First-principles data

Compound	Space group	Functional	V/N [Å^3/atom]
HfVS4	P-6m2	PBE+D3(BJ)	18.9
Na2HCl	R-3m	revTPSS	18.6